DFT results

## Cs2UO4 [I4/mmm], +0.75% biaxial strain in the (001) plane
r2SCAN+D3(BJ) results
remark: without LO-TO splitting
maximum zone-center phonon frequency (no LO-TO splitting): 675 cm-1